Calculated properties

P(ads) as an atomic adsorbate on Al-terminated Al3Ti(110) by r²SCAN+rVV10//rev-vdW-DF2 (remark: the same calculation in rev-vdW-DF2 missed its lab check) → formation energy referenced to gas-phase PH3 and H2 -0.92 eV
4H-SiC, pair made of O at an interstitial site and H at an interstitial site, 4H polytype, charge 0, spin 1/2, about C1 symmetry, nucleus: Si with 4 C at 1.87 to 1.90 Å, 2.75 Å from the atom with the most spin by r²SCAN on HSE06 geometries (remark: this charge is never the stable one) → site spin magnetisation (Voronoi-cell integration) 0.061 electrons
perovskite (SrTiO3)_8 containing 1 substitutional Ce at Ti positions, stress-free, space group R3 by r²SCAN+rVV10 (remark: not checked against measurements) → proportion of the valence band edge derived from oxygen states 0.92, Ce contribution to the conduction band minimum 0.99
amorphous HfO2 with 6.7 OH/nm², reaction [C4H10O3Si]H* + HfCp(NMe2)3 → [C4H10O3Si]Hf(C5H5)(NMe2)2* + HNMe2 (HfCp(NMe2)3 = (cyclopentadienyl)tris(dimethylamido)hafnium) at a full inhibitor layer of butyltrihydroxysilane (bound by Si(nBu)(OH)3 + OH* → SiC4H11O3* + H2O; 4.2 per nm²), less one molecule per cell,, 10 Pa gas pressure, 1.19 nm² cell by transition-state theory on ωB97M-V//r²SCAN+rVV10 (remark: not checked against measurements; an unconfirmed saddle; one patch of a glass that a learned potential made; the reference layer relaxed to a lower form; the separated products may be too high; with estimated vibrations) → log10(net TOF / s⁻¹) at 150 °C, without competing reactions 4.0, log10(net TOF / s⁻¹) at 250 °C, without competing reactions 3.0, log10(net TOF / s⁻¹) at 350 °C, without competing reactions 1.8